Computed values

r2SCAN + SOC gives electrons in CaHgSn [P63mc] (remark: The undoped crystal's own electrons and holes change the coefficient by 10 μV/K or more up to 10²¹ per cm³ at 300 K, up to 10²¹ at 600 K and up to 10²¹ at 900 K, and the second set's often at heavier doping and lower temperature too. Those values hang on the overlap, and on giving electrons and holes the same relaxation time. r2SCAN can close a real gap. HSE06 gives these bands no gap) a thermoelectric power (TEP) at 900 K with doping of 1e+18 per cubic centimetre of -64 uV/K, a thermoelectric power (TEP) at 900 K with doping of 1e+19 per cubic centimetre of -65 uV/K, a thermoelectric power (TEP) at 900 K with doping of 1e+20 per cubic centimetre of -75 uV/K and a thermoelectric power (TEP) at 900 K with doping of 1e+21 per cubic centimetre of -90 uV/K.